formula	space group	method	result
La3SiSb	Cmmm	r2SCAN+rVV10	average QTAIM atomic volume of La 27.3 Å³; average QTAIM atomic volume of Si 33.1 Å³; average QTAIM atomic volume of Sb 38.7 Å³
FeNi12Sn3	P4/mmm	DFT (r2SCAN)	average QTAIM atomic volume of Fe 10.2 Å³; average QTAIM atomic volume of Ni 11.6 Å³; average QTAIM atomic volume of Sn 14.7 Å³
CeCu4Hg	F-43m	DFT (r2SCAN)	average QTAIM atomic volume of Ce 18.3 Å³; average QTAIM atomic volume of Cu 13.5 Å³; average QTAIM atomic volume of Hg 21.7 Å³
CaNiAs	P63/mmc	DFT (r2SCAN)	average QTAIM atomic volume of Ca 13.6 Å³; average QTAIM atomic volume of Ni 17.8 Å³; average QTAIM atomic volume of As 26.5 Å³
SmBiNi2O6	R3	r2SCAN+U	average QTAIM atomic volume of Sm 15.3 Å³; average QTAIM atomic volume of Bi 13.5 Å³; average QTAIM atomic volume of Ni 8.9 Å³; average QTAIM atomic volume of O 12.4 Å³
Pt3Ag2	P-3m1	DFT (r2SCAN)	average QTAIM atomic volume of Pt 16.8 Å³; average QTAIM atomic volume of Ag 14.6 Å³
C2H3ClOS	Pnma	r2SCAN+rVV10	average QTAIM atomic volume of C 8.6 Å³; average QTAIM atomic volume of H 6.2 Å³; average QTAIM atomic volume of O 17.1 Å³; average QTAIM atomic volume of S 25.2 Å³; average QTAIM atomic volume of Cl 29.5 Å³
TlDyTe2	R-3m	r2SCAN+rVV10	average QTAIM atomic volume of Tl 31.8 Å³; average QTAIM atomic volume of Dy 18.0 Å³; average QTAIM atomic volume of Te 42.9 Å³
Ti3MnRh2Al3	P-62m	DFT (r2SCAN)	average QTAIM atomic volume of Ti 10.5 Å³; average QTAIM atomic volume of Mn 18.9 Å³; average QTAIM atomic volume of Rh 24.9 Å³; average QTAIM atomic volume of Al 10.3 Å³
MgS	R3m	DFT (r2SCAN)	average QTAIM atomic volume of Mg 6.3 Å³; average QTAIM atomic volume of S 39.0 Å³
FrAg2Br3	Cmcm	r2SCAN+rVV10	average QTAIM atomic volume of Fr 44.0 Å³; average QTAIM atomic volume of Ag 22.3 Å³; average QTAIM atomic volume of Br 36.3 Å³
RbPaAs2	R-3m	r2SCAN+rVV10	average QTAIM atomic volume of Rb 29.4 Å³; average QTAIM atomic volume of Pa 22.0 Å³; average QTAIM atomic volume of As 36.4 Å³
Sr2InAlO5	Cmc21	DFT (r2SCAN)	average QTAIM atomic volume of Sr 16.1 Å³; average QTAIM atomic volume of In 12.1 Å³; average QTAIM atomic volume of Al 3.7 Å³; average QTAIM atomic volume of O 15.2 Å³
MgMnGa2O6	R3	r2SCAN+U	average QTAIM atomic volume of Mg 4.5 Å³; average QTAIM atomic volume of Mn 6.7 Å³; average QTAIM atomic volume of Ga 7.2 Å³; average QTAIM atomic volume of O 11.8 Å³
HfFeCoB2	I-4m2	DFT (r2SCAN)	average QTAIM atomic volume of Hf 11.5 Å³; average QTAIM atomic volume of Fe 10.1 Å³; average QTAIM atomic volume of Co 10.8 Å³; average QTAIM atomic volume of B 9.6 Å³
TiTa2Te6	C2/m	r2SCAN+rVV10	average QTAIM atomic volume of Ti 10.9 Å³; average QTAIM atomic volume of Ta 15.8 Å³; average QTAIM atomic volume of Te 34.6 Å³